First-principles data

| Crystal | Symmetry | Case | Method | Result |
|---|---|---|---|---|
| (010) intermetallic Ag₂CuSn surface | #11 | 4.5 Å thin film | GGA-PBEsol | mean nearest-neighbour distance 2.703 Å; slab thickness between the outermost nuclei 2.507 Å; shortest interatomic contact 2.615 Å |
| RuIr₃O₈ (ruthenium iridium oxide) | #65 | (010) slab, 9.5 Å thin film | GGA-PBEsol | mean nearest-neighbour distance 1.943 Å; slab thickness between the outermost nuclei 8.704 Å; shortest interatomic contact 1.900 Å |
| (001) orthorhombic platinum silicide surface | #62 | 8.9 Å thin film | GGA-PBEsol | mean nearest-neighbour distance 2.399 Å; slab thickness between the outermost nuclei 7.850 Å; shortest interatomic contact 2.373 Å |
| (101) φ-In₂Ag surface | #140 | 4.3 Å thin film | GGA-PBEsol | mean nearest-neighbour distance 2.835 Å; slab thickness between the outermost nuclei 3.080 Å; shortest interatomic contact 2.822 Å |
| rock-salt TlBr | Fm-3m | (001) surface, 10.2 Å film | GGA-PBE | mean nearest-neighbour distance 3.306 Å; slab thickness between the outermost nuclei 6.634 Å; shortest interatomic contact 3.295 Å |
| orthorhombic MgGeN2 | Pna21 | (100) surface, 8.2 Å film | GGA-PBEsol | mean nearest-neighbour distance 1.851 Å; slab thickness between the outermost nuclei 6.609 Å; shortest interatomic contact 1.758 Å |
| SnPbSi₆ (tin lead silicide) | #160 | (11-20) slab, 8.2 Å thin film | GGA-PBE | mean nearest-neighbour distance 2.455 Å; slab thickness between the outermost nuclei 7.501 Å; shortest interatomic contact 2.310 Å |
| HfZrN2 | P4/mmm | (110) surface, 9.1 Å film | GGA-PBE | mean nearest-neighbour distance 2.219 Å; slab thickness between the outermost nuclei 7.012 Å; shortest interatomic contact 2.139 Å |
| (100) tetragonal perovskite barium plumbate surface | - | 6.0 Å thin film | GGA-PBEsol | mean nearest-neighbour distance 2.196 Å; slab thickness between the outermost nuclei 5.121 Å; shortest interatomic contact 2.021 Å |
| lithium bismuthide | - | (0001) thin film, about 8 Å thick, with potassium in place of the outermost lithium | GGA-PBE | mean nearest-neighbour distance 2.986 Å; vertical distance between the top and bottom atoms 8.519 Å; nearest-neighbor distance between a substituted site and the rest of the film 3.454 Å |
| (11-20) trigonal dititanium carbide surface | #166 | 4.6 Å thin film | GGA-PBE | mean nearest-neighbour distance 2.038 Å; slab thickness between the outermost nuclei 3.016 Å; shortest interatomic contact 2.017 Å |
| (10-10) alpha-sodium disulfide surface | #189 | 17.7 Å thin film | GGA-PBE | mean nearest-neighbour distance 2.488 Å; slab thickness between the outermost nuclei 15.52 Å; shortest interatomic contact 2.134 Å |
| Li₂Si (lithium silicide) | #166 | (11-20) slab, 4.3 Å thin film | GGA-PBEsol | mean nearest-neighbour distance 2.451 Å; slab thickness between the outermost nuclei 2.389 Å; shortest interatomic contact 2.266 Å |
| (010) orthorhombic cesium lead tribromide surface | - | 6.8 Å thin film | GGA-PBEsol | mean nearest-neighbour distance 2.984 Å; slab thickness between the outermost nuclei 7.112 Å; shortest interatomic contact 2.789 Å |
| (010) PdPtGeSi surface | #26 | 12.3 Å thin film | GGA-PBE | mean nearest-neighbour distance 2.431 Å; slab thickness between the outermost nuclei 10.98 Å; shortest interatomic contact 2.339 Å |
| Rb₂LiRhCl₆ (rubidium lithium rhodium chloride) | #164 | (10-10) slab, 17.9 Å thin film | GGA-PBEsol | mean nearest-neighbour distance 2.557 Å; slab thickness between the outermost nuclei 15.84 Å; shortest interatomic contact 2.342 Å |
| (001) rock-salt indium(III) nitride surface | - | 11.6 Å thin film | r²SCAN | mean nearest-neighbour distance 2.319 Å; slab thickness between the outermost nuclei 9.310 Å; shortest interatomic contact 2.312 Å |
| W | Im-3m | (110) surface, 6.7 Å film | GGA-PBEsol | mean nearest-neighbour distance 2.676 Å; slab thickness between the outermost nuclei 4.326 Å; shortest interatomic contact 2.676 Å |
| intermetallic MnGa | - | (110) thin film, ~9 Å thick ({100} of the parent cubic lattice), outermost Ga replaced by Sn | LDA | mean nearest-neighbour distance 2.542 Å; vertical distance between the top and bottom atoms 8.415 Å; nearest-neighbor distance between a substituted site and the rest of the film 2.616 Å |
| (100) D0a Ni₃Mo surface | - | 8.4 Å thin film | GGA-PBEsol | mean nearest-neighbour distance 2.455 Å; slab thickness between the outermost nuclei 6.204 Å; shortest interatomic contact 2.433 Å |
| (010) brookite titania surface | #61 | 9.3 Å thin film | GGA-PBE | mean nearest-neighbour distance 1.851 Å; slab thickness between the outermost nuclei 8.894 Å; shortest interatomic contact 1.792 Å |
| (010) W₂VGe₂Si₄ surface | #69 | 12.0 Å thin film | GGA-PBE | mean nearest-neighbour distance 2.574 Å; slab thickness between the outermost nuclei 11.08 Å; shortest interatomic contact 2.473 Å |
| (010) Ti₂N₂O surface | #36 | 6.0 Å thin film | GGA-PBEsol | mean nearest-neighbour distance 1.797 Å; slab thickness between the outermost nuclei 5.796 Å; shortest interatomic contact 1.753 Å |
| SrCa₄S₅ (strontium calcium sulfide) | #166 | (11-20) slab, 8.1 Å thin film | GGA-PBEsol | mean nearest-neighbour distance 2.724 Å; slab thickness between the outermost nuclei 6.175 Å; shortest interatomic contact 2.681 Å |
| ScCu₂InO₄ (scandium copper indium oxide) | #12 | (010) slab, 4.8 Å thin film | LDA | mean nearest-neighbour distance 1.853 Å; slab thickness between the outermost nuclei 3.090 Å; shortest interatomic contact 1.769 Å |
| (0001) aluminium sulphide surface | #167 | 8.2 Å thin film | GGA-PBEsol | mean nearest-neighbour distance 2.363 Å; slab thickness between the outermost nuclei 5.551 Å; shortest interatomic contact 2.305 Å |
| LaNi2Si | R-3m | (11-20) surface, 6.0 Å film | GGA-PBEsol | mean nearest-neighbour distance 2.425 Å; slab thickness between the outermost nuclei 4.187 Å; shortest interatomic contact 2.268 Å |
| (110) intermetallic Fe₃Co₂Al surface | #123 | 3.9 Å thin film | GGA-PBEsol | mean nearest-neighbour distance 2.333 Å; slab thickness between the outermost nuclei 2.626 Å; shortest interatomic contact 2.288 Å |
| SnTaS₃Se | #6 | two-dimensional (2D) nanosheet, 2L | PBE+D3(BJ) | mean nearest-neighbour distance 2.493 Å; vertical distance between the top and bottom atoms 8.803 Å; mean layer spacing 5.791 Å |
| MoSeTe | #164 | two-dimensional (2D) nanosheet, 4L | r²SCAN+D3(BJ) | mean nearest-neighbour distance 2.598 Å; vertical distance between the top and bottom atoms 24.04 Å; mean layer spacing 6.886 Å |
| hcp Cu | P63/mmc | (0001) surface, 16.5 Å film | r²SCAN | mean nearest-neighbour distance 2.522 Å; slab thickness between the outermost nuclei 14.42 Å; shortest interatomic contact 2.518 Å |
| (110) B1 gadolinium mononitride surface | - | 7.0 Å thin film | GGA-PBEsol | mean nearest-neighbour distance 2.236 Å; slab thickness between the outermost nuclei 5.092 Å; shortest interatomic contact 2.226 Å |